Computed values

loss of H⁺ from [In(C2H6O7P2)(H2O)4]⁺ to give [In(C2H6O7P2)(OH)(H2O)3] in water, ligand, in any protonation state: 1-hydroxyethane-1,1-diphosphonate; PBE0-D3(BJ)/SMD//B3LYP-D4 with 12 explicit outer waters (remark: the same calculation in ωB97M-V/SMD missed its lab check; the method's mean absolute error on like measurements is 2.2 log units); negative base-10 logarithm of the acid dissociation constant at 25 °C 5.6
dissociation of aqueous [Co(C2H8N2)(H2O)4]²⁺ into [Co(C2H8N2)(OH)(H2O)3]⁺ and H⁺, ligand, in any protonation state: ethylenediamine; ωB97M-V/SMD//B3LYP-D4 with 12 explicit outer waters (remark: this method missed its lab check; the method's mean absolute error on like measurements is 1.6 log units); negative base-10 logarithm of the acid dissociation constant at 25 °C 9.7; standard free energy of reaction (ΔG°_r, 25 °C) 55.1 kJ/mol
conversion of aqueous [Ce(C2H3O2)(H2O)7]²⁺ to [Ce(C2H3O2)(OH)(H2O)5]⁺ and H⁺ accompanied by loss of one H2O, ligand, in any protonation state: acetate; PBE0-D3(BJ)/SMD//B3LYP-D4 with no outer waters and a literature proton hydration energy (remark: the same calculation in ωB97M-V/SMD missed its lab check; the method's mean absolute error on like measurements is 4.1 log units); negative base-10 logarithm of the acid dissociation constant at 25 °C 9.5
acid dissociation [NbOF(OH)3(H2O)]⁻ ⇌ [NbOF(OH)4]²⁻ + H⁺ in aqueous solution; ωB97M-V/SMD//B3LYP-D4 with 12 explicit outer waters plus a DLPNO-CCSD(T) correction found without them (remark: the same calculation in ωB97M-V/SMD missed its lab check; the method's mean absolute error on like measurements is 1.9 log units); negative base-10 logarithm of the acid dissociation constant at 25 °C 8.4
the aqueous equilibrium [Hg(H2O)6]²⁺ ⇌ [Hg(OH)(H2O)2]⁺ + 3 H2O + H⁺; PBE0-D3(BJ)/SMD//B3LYP-D4 with no outer waters and a literature proton hydration energy (remark: the same calculation in ωB97M-V/SMD missed its lab check; the method's mean absolute error on like measurements is 4.1 log units); negative base-10 logarithm of the acid dissociation constant at 25 °C -1.2
acid dissociation [Ir(OH)3(H2O)3] ⇌ [Ir(OH)4(H2O)2]⁻ + H⁺ in water; r2SCAN-D4/SMD//B3LYP-D4 with 12 explicit outer waters (remark: the same calculation in ωB97M-V/SMD missed its lab check; the method's mean absolute error on like measurements is 2.6 log units); negative base-10 logarithm of the acid dissociation constant at 25 °C 7.7
acid dissociation [WOF4(H2O)] ⇌ [WOF4(OH)]⁻ + H⁺ in water; r2SCAN-D4/SMD//B3LYP-D4 with no outer waters and a literature proton hydration energy (remark: the same calculation in ωB97M-V/SMD missed its lab check; the method's mean absolute error on like measurements is 4.0 log units); negative base-10 logarithm of the acid dissociation constant at 25 °C -4.8
aqueous ionization of [Ag(NH2OH)(H2O)2]⁺ to [Ag(NH2OH)(OH)] and H⁺ accompanied by H2O loss, ligand, in any protonation state: hydroxylamine; PBE0-D3(BJ)/SMD//B3LYP-D4 with 12 explicit outer waters (remark: the same calculation in ωB97M-V/SMD missed its lab check; the method's mean absolute error on like measurements is 2.2 log units); negative base-10 logarithm of the acid dissociation constant at 25 °C 8.0
equilibrium C4H5O6⁻(aq) ⇌ C4H4O6²⁻(aq) + H⁺(aq), ligand, in any protonation state: L-tartrate; ωB97M-V/SMD//B3LYP-D4 with 12 explicit outer waters plus a DLPNO-CCSD(T) correction found without them (remark: the method's mean absolute error on like measurements is 1.0 log units); negative base-10 logarithm of the acid dissociation constant at 25 °C 5.3
dissociation of aqueous [YF(H2O)7]²⁺ into [YF(OH)(H2O)6]⁺ and H⁺; PBE0-D3(BJ)/SMD//B3LYP-D4 with no outer waters and a literature proton hydration energy (remark: the same calculation in ωB97M-V/SMD missed its lab check; the method's mean absolute error on like measurements is 4.1 log units); negative base-10 logarithm of the acid dissociation constant at 25 °C 11.5
aqueous equilibrium [MoO2(C6H4O2)(OH)(H2O)]⁻ ⇌ [MoO3(C6H4O2)]²⁻ + H2O + H⁺, ligand, in any protonation state: catecholate; ωB97M-V/SMD//B3LYP-D4 with no outer waters and a literature proton hydration energy (remark: this method missed its lab check; the method's mean absolute error on like measurements is 4.1 log units); negative base-10 logarithm of the acid dissociation constant at 25 °C 7.1; standard free energy of reaction (ΔG°_r, 25 °C) 40.8 kJ/mol
the aqueous equilibrium [Ru(NH3)2(H2O)4]²⁺ ⇌ [Ru(NH3)2(OH)(H2O)3]⁺ + H⁺; ωB97M-V/SMD//B3LYP-D4 with 12 explicit outer waters plus a DLPNO-CCSD(T) correction found without them (remark: the same calculation in ωB97M-V/SMD missed its lab check; the method's mean absolute error on like measurements is 1.9 log units); negative base-10 logarithm of the acid dissociation constant at 25 °C 10.7